First-principles data

Within ωB97X-D3(BJ), the bimolecular oxidative-addition reaction between RhCl(PF3)(g) and HF(g) producing RhHClF(PF3)(g) is found to have a product F-H distance for the bond that was broken of 2.53 angstrom, a residual F···H Mayer bond order in the product after cleavage of that bond of 0.00, a new Rh–F bond length in the product of 1.92 angstrom, a Rh–F Mayer bond order in the product (new bond) of 0.70, a new Rh–H bond length in the product of 1.50 angstrom and a Rh–H Mayer bond order in the product (new bond) of 0.92.
The band of the Si-O stretch of O bonded to Ge and Si (mixed with the bend of OH bonded to Ge; Ge-O stretch of O bonded to Ge and Si; 2 modes per cell) at the reacting site before the step Ge-O-H* + Hf(NMe2)4 → Ge-O-Hf(NMe2)3* + HNMe2 (earlier: GeCl4 binds at O-H and loses Cl as HCl, then H2O replaces the grafted group's Cl with OH, releasing HCl (three times)) on low-cristobalite SiO<sub>2</sub>(101) (single-silanol coverage: 4.9 nm⁻²) (cell area 1.6 nm²) was studied in DFT-PBEsol (remark: such values missed their lab check in r2SCAN+rVV10), where its intensity-weighted ⟨ν̃_harm⟩ equals 1117 1/cm.
Within DFT-PBEsol, a single W adatom on Rh(111) covered by one pseudomorphic Ir layer (remark: the added element's arrangement is assumed) is found to have a distance to the closest Ir atom at the transition state for the easiest surface hop of 2.29 angstrom, a height h at the TS of the most favorable hop, above the top atom of the clean surface of 1.74 angstrom, a Bader charge at the saddle point for the most favorable hop of 0.80 e and an abs(μ<sub>spin</sub>) on the adatom (Hirshfeld, easiest-hop saddle) of 0.00 μB.
the molecular O<sub>2</sub> interstitial defect in amorphous GaZnO (Ga/Zn = 5/1) (next to a void, where at charge 0 it settles as molecular O<sub>2</sub> in the triplet state, both O atoms lacking bonds to metal cations) was studied in DFT (r2SCAN) (remark: a learned potential made the glass; not checked against measurements, and a related check on crystals missed; one site in one model), where its trap depth E<sub>c</sub> − E<sub>t</sub> (2-/0) equals 0.71 eV, its trap depth E<sub>c</sub> − E<sub>t</sub> (-/0) equals 0.50 eV and its trap depth E<sub>c</sub> − E<sub>t</sub> (2-/-) equals 0.93 eV.
Within r²SCAN+rVV10, anatase-type TiO<sub>2</sub> with Ti-site co-doping by 1 Mg and 2 Sb per 16 formula units (lowest-energy configuration found, zero stress, space group C2, axes of the ideal anatase cell with a ≤ b) (remark: this method missed its lab check) is found to have a polar soft-mode frequency ω<sub>SM</sub> along a of 257 1/cm, a frequency of the soft mode polarized along b of 257 1/cm, an ω<sub>soft</sub> (E ∥ c) of 322 1/cm, a relative contribution of the soft mode to the lattice dielectric constant along a of 0.18, a Δε<sub>soft</sub>/ε<sub>ion</sub> along b of 0.18 and a soft-mode fraction of the ionic dielectric constant along c of 0.28.
Within HSE06 on r²SCAN+rVV10 geometries, zinc blende AlN with Mg on 16.7% of the cation sites and Ge on 16.7% of the cation sites (stress-free, one quasi-random Al32Mg8Ge8N48 cell) (remark: not checked against measurements) is found to have a relative energy with respect to the wurtzite phase of 25.3 meV per formula unit.
Within transition-state theory with Eckart tunneling on ωB97M-V//ωB97X-D3(BJ), InCp + HBr → InBr + CpH (gas phase) (remark: this method missed its lab check on rates) is found to have a log10 k<sub>HPL</sub> at 100 °C (k in cm³/molecule/s) of -18.3, a log10 k<sub>HPL</sub> at 200 °C (k in cm³/molecule/s) of -17.2, a log10 k<sub>HPL</sub> at 300 °C (k in cm³/molecule/s) of -16.4 and a log10 k<sub>HPL</sub> at 400 °C (k in cm³/molecule/s) of -15.8.
Within harmonic transition-state theory on r²SCAN+rVV10//rev-vdW-DF2, the reaction Ta(CH3)3Cl2* → Ta(CH3)3Cl* + Cl* on Al-terminated Al3Ta(110) precovered with 17.9 Ta per nm² (1.4 nm² cell) (remark: the same calculation in rev-vdW-DF2 missed its lab check on clean surfaces' barriers; it may split as it lands; may be too fast, as any rise to the separated fragments isn't counted) is found to have a log10 k<sub>fwd</sub> (s⁻¹) at 200 °C of 9.5, a log10 k<sub>fwd</sub> (s⁻¹) at 300 °C of 10.0 and a log10 k<sub>fwd</sub> (s⁻¹) at 400 °C of 10.4.
Within HISS, O on N's site with added H near the interface of pseudomorphic Al0.25Ga0.75N on GaN(0001) (3.4 Å into the Al0.25Ga0.75N from interface 1, the Ga face, (0001), of GaN against Al0.25Ga0.75N) (remark: one site in one model; a metastable level in HSE06; the same calculation in HSE06 missed its lab check) is found to have a thermodynamic charge transition level ε(+1/0) referenced to the GaN valence band maximum of 1.98 eV.
Within HSE06 ΔSCF on r²SCAN+rVV10 geometries, a surface Hf atom (bonded to 6 O, and to F of the adsorbate; 1.8 Å below the adsorbate-free surface's top heavy atom; one of 2 alike) beside intact adsorbed TiF4 on hydroxylated monoclinic HfO<sub>2</sub>(-111) surface (2.3 terminal OH/nm², 2.3 bridging OH/nm²) (surface coverage 0.76 nm⁻²) (remark: its lab check passed, but had no case like this; its calibration, in a metal, may not carry over; less sure for a transition metal in a compound) is found to have a Hf 4f7/2 binding energy (referenced to the vacuum level of the adsorbate-free surface, calibrated to one measured line) of 21.52 eV.
A S-on-O substitution in hexagonal GeO<sub>2</sub> (spin state with total moment 1 μB for defect charge +1 and 0 μB for defect charge 0) was studied in DD-r²SCAN (remark: the same atoms are lower as another defect; such values missed their lab check), where its structural relaxation energy of the q = +1 state from the atomic positions of the q = 0 state equals 1.03 eV, its S<sub>HR</sub> in charge state +1, from the geometry of charge state 0 equals 28, its effective mode energy in charge state +1, one-dimensional +1/0 configuration coordinate equals 30 meV, its structural relaxation energy of the q = 0 state from the atomic positions of the q = +1 state equals 1.10 eV, its S<sub>HR</sub> in charge state 0, from the geometry of charge state +1 equals 27 and its effective mode energy in charge state 0, one-dimensional +1/0 configuration coordinate equals 34 meV.
Within binary-encounter-Bethe (BEB) theory on G0W0 levels//ωB97X-D3(BJ), gaseous C(OH)2 (name: dihydroxocarbon) (remark: not checked against measurements) is found to have an electron energy at the ionization cross section maximum of 90 eV.
Within r²SCAN with HSE06 band edges, a La-on-Zn substitution in cubic ordered Mg<sub>0.25</sub>Zn<sub>0.75</sub>Se in P-43m (ordered alloy) (remark: this method missed its lab check) is found to have a highest thermodynamically stable charge state of 1 e and a lowest stable defect charge state of 0.00 e.
the transition state of the gas-phase silylation W((CH3)3CN)2(N(CH3)2)2 + SiH4 → W((CH3)3CN)2(N(CH3)2)(SiH3) + HN(CH3)2 (on the singlet surface) was studied in ωB97X-D3(BJ), where its forming H–N bond length equals 1.19 angstrom and its Mayer bond order of the incipient H···N bond equals 0.51.
the reactant complex for gas-phase abstraction from Zn(C<sub>2</sub>H<sub>5</sub>)<sub>2</sub> by atomic oxygen to give Zn(C<sub>2</sub>H<sub>4</sub>)(C<sub>2</sub>H<sub>5</sub>) and OH (triplet spin state) was studied in r²SCAN-D4//ωB97X-D3(BJ) (remark: not checked against measurements), where its relative enthalpy at 298 K (vs. separated reactants) equals -154.9 kJ mol⁻¹.
Within rev-vdW-DF2//r²SCAN+rVV10, the reaction O-H* + Ti(NMe2)4 → O-Ti(NMe2)3* + HNMe2 (first ligand exchange) on GaAs(110) surface with every top-layer Ga capped by one OH and every top-layer As capped by one H (1.35 nm² surface cell) (remark: r2SCAN+rVV10 missed its lab check on barriers; the path ends above the lowest product, and the step's own rise may be far lower) is found to have an overall kinetic barrier for reaction and desorption (largest cumulative climb between any state and a later one) of 0.23 eV.